First-principles data

We ran r²SCAN+rVV10//rev-vdW-DF2 on Al(N(CH₃)₂)3Cl* → Al(N(CH₃)₂)3* + Cl* on the Al-terminated D0₂₃ ZrAl₃(110) surface (remark: this method puts whole depositions too far uphill) and found that its energy change of the surface reaction, each species adsorbed on its own is -0.39 eV.
When an O atom (bonded to 4 In; 3.06 Å from the defect) at an O vacancy (charge +2; the missing O was bonded to 3 In; nearest metals In at 2.3 Å, In at 2.3 Å, In at 2.6 Å, In at 3.0 Å and In at 3.5 Å) in a-In₂O₃ is calculated with HSE06 on r²SCAN geometries (remark: such values missed their lab check; a learned potential made the glass; includes a lasting rearrangement of the glass), the ¹⁷O C_Q is 2.08 MHz.
When an O atom (bonded to 2 Ga and 1 Zn; 3.16 Å from the defect) at an O vacancy (charge +2; the missing O was bonded to 2 Ga and 1 Zn; nearest metals Zn at 2.5 Å, Ga at 2.9 Å, Ga at 2.9 Å, Zn at 2.9 Å and Ga at 3.1 Å) in amorphous Ga-Zn mixed oxide with a molar Ga-to-Zn ratio of 1:1 is calculated with r2SCAN meta-GGA (remark: such values missed their lab check; a learned potential made the glass; includes a lasting rearrangement of the glass), the ¹⁷O C_Q is 5.35 MHz and the EFG asymmetry parameter η is 0.60.
We ran rev-vdW-DF2 on an ordered monolayer of the alcohol C10H5F17O (R-OH → RO* + H*, R = 1H,1H,2H,2H-perfluorodecyl, H* on a surface anion) on pristine α-Al₂O₃(11̄02) (2.05 molecules per nm², 1 per cell) (remark: this kind of calculation missed its lab check; such changes were mostly too negative) and found that its coating-induced vacuum level shift without band bending is -0.88 eV.
When an In atom (bonded to 5 O; 2.92 Å from the defect) at interstitial H (charge +1; as a hydroxyl; nearest metals Ga at 2.5 Å, In at 2.6 Å, In at 2.9 Å, In at 3.0 Å and In at 3.1 Å) in amorphous In-Ga mixed oxide with a molar In-to-Ga ratio of 3:1 is calculated with HSE06 on r²SCAN geometries (remark: such values missed their lab check, which had only other elements; a learned potential made the glass), the C_Q (e²qQ/h) of ¹¹⁵In is 142 MHz.
When interstitial Ga near the interface of amorphous SiO2 on amorphous InGaZnO4 (model 2) (0.5 Å into the amorphous InGaZnO4 from interface 2, bonded to 5 O at charge +3, bonded to 1 In + 3 O at charge +1) is calculated with HISS (remark: one site in one model; the glass itself may hold the carrier; includes a wider rearrangement of the stack; the defect moves or rebonds away from this site; not converged with the cell's size; its depth differs with its charge; the same calculation in HSE06 missed its lab check), the thermodynamic transition level ε(+3/+1) relative to the valence band maximum of amorphous InGaZnO₄ is 3.40 eV.
We ran TASK on r²SCAN+rVV10 geometries on a zero-bias MIM junction of FE ZrO₂(001) (Pca2_1) with W(110) on both sides (8 cation planes thick, bcc W strained to fit the film, abrupt single-domain model, polarization counted from cubic fluorite, with 1/2 F added for each outermost cation at its top interface, at the bottom electrode) (remark: the same calculation in r2SCAN+rVV10 missed its lab check; includes any change in the interface's bonding) and found that its change in electron barrier height on polarisation reversal (pointing away from the electrode minus towards it) is -0.34 eV.
We ran r²SCAN+rVV10 on one He atom in Y₂Si₂O₇ (amorphous) (remark: not checked against measurements; a learned potential made the glass) and found that its E_sol (most stable site, vs. free gas, < 0 if bound, median of 5 cells) is 0.04 eV and its dissolution energy at the most favorable site including zero-point energy (referenced to the free gas, negative for binding, median across 5 cells) is 0.08 eV.
When cation-codoped polar orthorhombic ZrO₂ containing Mg (6.25% of cation sites) and Nb (12.5% of cation sites) (stress-free, one quasi-random Zr26Nb4Mg2O64 cell, single domain, axis 1 the long one and 3 along the polarization as counted from fluorite) is calculated with DFT (PBEsol) (remark: not checked against measurements), the elastic constant C11 is 324 GPa, the elastic constant C22 is 355 GPa, the elastic constant C33 is 351 GPa, the elastic constant C23 is 117 GPa, the elastic constant C13 is 94 GPa and the elastic constant C12 is 125 GPa.
When the Ga_Si–Kᵢ center in alpha-quartz silica (in its lowest form at each charge) is calculated with HSE06 hybrid DFT (remark: depends on the cell's size; not checked against measurements), the relaxation volume for q = +1, E_F at the VBM is 40.7 Å³ and the V_rel (q = +1, E_F = CBM) is 57.5 Å³.
We ran r²SCAN+rVV10 on an unsupported (100) nanosheet comprising 6 cationic layers of orthorhombic Pca21-Hf₀.₅Zr₀.₅O₂ (polar axis c, Hf and Zr in alternate planes, 1×2 cell, bare, doped with 1 Ti for Hf per 51 Å² cell, dopants in the outermost cation layer at the face with the lower vacuum level before doping) (remark: not checked against measurements) and found that its mean change on doping in the bond vectors of cation layer 1, counted from the face with the higher vacuum level before doping is 0.01 Å, its mean change on doping in the bond vectors of cation layer 2, counted from the face with the higher vacuum level before doping is 0.01 Å, its mean change on doping in the bond vectors of cation layer 3, counted from the face with the higher vacuum level before doping is 0.02 Å, its mean change on doping in the bond vectors of cation layer 4, counted from the face with the higher vacuum level before doping is 0.09 Å, its mean change on doping in the bond vectors of cation layer 5, counted from the face with the higher vacuum level before doping is 0.24 Å and its mean change on doping in the bond vectors of cation layer 6, counted from the face with the higher vacuum level before doping is 0.52 Å.
We ran HSE06 hybrid DFT on the Ca_Hf–Sn_Hf center in monoclinic hafnium oxide (P2₁/c, no. 14) (charge -1, spin 1/2, about C1 symmetry, nucleus: Hf with 7 O at 2.04 to 2.21 Å, 3.14 Å from the atom with the most spin) (remark: this charge is never the stable one) and found that its N↑ − N↓ in the atom's Voronoi cell is -0.005 electrons and its atomic d spin population ρ_d (PAW sphere) is -0.004 electrons.
When V_As near the Al₀.₂₅Ga₀.₇₅As/GaAs(001) interface, with the Al₀.₂₅Ga₀.₇₅As pseudomorphic (7.8 Å into the Al0.25Ga0.75As from interface 2, at a site bonded to 1 Al + 3 Ga) is calculated with HSE06 hybrid DFT (remark: one site in one model; a metastable level; this method missed its lab check), the vertical transition level relative to the valence band maximum of GaAs, q = +3 → +2 is 0.39 eV, the E_relax after vertical transition (+3 → +2) is 0.38 eV and the configuration coordinate displacement ΔQ for the +3/+2 transition is 4.6 amu^½ Å.
When sulfur diffusing through bulk molybdenum is calculated with DFT (PBEsol) (remark: the same calculation in r2SCAN missed its lab check), the migration barrier of the S interstitial or interstitialcy is 0.27 eV.
When a single O vacancy near where noncrystalline Al₂O₃ meets the (001) face of SnO (1.7 Å into the amorphous Al2O3 from interface 1, total charge 0, reaction: the O vacancy + H2 → 2 H on its cations) is calculated with r²SCAN+rVV10 + transition-state theory with a kT/h prefactor (remark: one path at one site in one model; not checked against measurements), the base-10 logarithm of the zero-point-corrected forward rate in s⁻¹ at 125 °C is 3.8, the base-10 logarithm of the zero-point-corrected forward rate in s⁻¹ at 400 °C is 7.7, the common logarithm of the zero-point-corrected back-reaction rate in s⁻¹ at 125 °C is -5.6 and the common logarithm of the zero-point-corrected back-reaction rate in s⁻¹ at 400 °C is 2.2.
When interstitial O near the interface of amorphous ZrO2 on amorphous Al2O3 (5.5 Å into the amorphous Al2O3 from interface 1, bonded to 2 Al + 1 O at charge 0, bonded to 4 Al at charge -2) is calculated with TASK (remark: one site in one model; includes a wider rearrangement of the stack; not converged with the cell's size; the same calculation in HSE06 missed its lab check), the thermodynamic transition level ε(0/-2) relative to the valence band maximum of amorphous ZrO₂ is 0.92 eV.
When a Sb_Be center in α-beryllium oxide (charge +3, no free-carrier scattering, averaged over directions) is calculated with r²SCAN + T-matrix and Boltzmann transport (remark: this method missed its lab check on dopants that give free carriers; the defect's scattering is probably a little low; its structure depends on the supercell's size), the κ_ph (T = 300 K, n_def = 1 × 10¹⁷ cm⁻³) is 352 W/(m K), the phonon heat conductivity for 1 × 10¹⁸ defects per cubic centimetre at 300 K is 340 W/(m K), the lattice thermal conductivity (LTC) with 1 × 10^19 defects/cm^3 at T = 300 K is 267 W/(m K), the k_ph (300 K, defect conc. 1e20 cm⁻³) is 105 W/(m K) and the lattice thermal conductivity at 300 K for a defect concentration of 1 × 10²¹ cm⁻³ is 23.5 W/(m K).
We ran transition-state theory on rev-vdW-DF2//r²SCAN+rVV10 on the etch step (*Ge)2(*GeI)GeI + HI(g) → (*Ge)(*GeI)GeI2 + *GeH (HI breaking the Ge-Ge back bond) on germanium (100) surface in the 2×1 reconstruction with one iodine atom at each end of every dimer (1.28 nm² cell) (remark: r2SCAN+rVV10 missed its lab check on barriers; a higher saddle may lie on the way; a lower path may exist) and found that its log10 of the rate of passage through the TS in s⁻¹ per free site from the gas-phase reactant at 1 Torr and 25 °C is -27.0, its log10 of the rate of passage through the TS in s⁻¹ per free site from the gas-phase reactant at 1 Torr and 250 °C is -14.1, its log10 of the rate of passage through the TS in s⁻¹ per free site from the gas-phase reactant at 1 Torr and 600 °C is -7.1, its log10 of the rate constant in s⁻¹ for reaction from the adsorbed state at 25 °C is -21.2 and its log10 of the rate constant in s⁻¹ for reaction from the adsorbed state at 250 °C is -7.1.
We ran DD-PBE0 on HSE06 geometries on Ga on Zr's site next to Nb on Zr's site in monoclinic ZrO2 (P21/c) (charge +1, spin 1/2, about C1 symmetry, nucleus: O with 3 Zr at 2.04 to 2.18 Å, 2.94 Å from the atom with the most spin) (remark: a lower, rearranged state exists) and found that its isotropic part of the ¹⁷O hyperfine tensor is -3.52 MHz, its axial component of the ¹⁷O hyperfine tensor, (A∥ − A_iso)/2 is -4.52 MHz, its eQV_zz/h at the ¹⁷O nucleus is -0.95 MHz and its N↑ − N↓ in the atom's Voronoi cell is 0.025 electrons.
When the reaction O-ZnEt* + H2O → O-Zn(OH)* + C2H6 (co-reactant's ligand exchange; following O-H* + ZnEt2 → O-ZnEt* + C2H6; the grafted Zn is bonded to one O and one OH of the surface) on hydroxylated rutile SnO2(110), with 4.7 terminal OH and 4.7 bridging OH per nm² (1.29 nm² cell) is calculated with RPBE//r²SCAN+rVV10 (remark: r2SCAN+rVV10 missed its lab check on barriers; a lower path may exist; other bonds change too; sensitive to the slab's thickness), the backward barrier from the adsorbed products is 1.39 eV.
We ran DFT (PBEsol) on a 5-atom Nb cluster on clean beta-phase Mo₂N(001) (lowest heaped or upright form) and found that its shortest Nb-Nb bond length in the cluster is 2.52 Å, its minimum distance to surface N atoms is 2.02 Å, its Q_Bader of the cluster is 1.48 e, its μ_spin(cluster), Hirshfeld is 0.0 Bohr magnetons and its cluster–support adhesion energy, E_adh (gas-phase cluster fixed in the adsorbed geometry as reference, positive for binding) is 17.49 eV.
When Rh on Ga's site in zinc-blende GaAs (F-43m) (net spin 0 μB at charge +2 and 1 μB at charge +1) is calculated with HISS (remark: one charge would lose its carrier to a band; such values missed their lab check), the photoluminescence linewidth at 0 K for recombination of a conduction-band electron with the defect in charge state +2 is 0.13 eV.
When near-interface N_O in the SiO₂/Si₃N₄ system (5.2 Å into the amorphous SiO2 from interface 2, at a site bonded to 2 Si) is calculated with TASK (remark: one site in one model; not converged with the cell's size; the same calculation in HSE06 missed its lab check), the thermodynamic transition level ε(0/-1) relative to the valence band maximum of amorphous Si₃N₄ is 0.07 eV.
We ran harmonic transition-state theory on RPBE//rev-vdW-DF2 on the reaction Ru(Me-amd)2(CO)2* → Ru(Me-amd)2(CO)* + CO* on Ru(0001) precovered with 1.9 Me-amd per nm² (1.59 nm² cell, Me-amd: N,N'-dimethylacetamidinate) (remark: no saddle, as the path falls straight to the products; may be too fast, as any rise to the separated fragments isn't counted; the reactant is unbound in this method, so this means little) and found that its log10 k_fwd (s⁻¹) at 200 °C is 9.6, its log10 k_fwd (s⁻¹) at 300 °C is 10.2 and its log10 k_fwd (s⁻¹) at 400 °C is 10.6.